First-principles data

Q: What does DFT (r2SCAN) give for CGaNbZr (space group P-6m2)?
A: The modulus of elasticity in shear is 99.1 GPa, the Young's modulus is 247 GPa, the Poisson ratio (ν) is 0.25, the mass density is 7.09 g/cm^3, the modulus of hydrostatic compression is 163 GPa and the universal anisotropy is 0.12.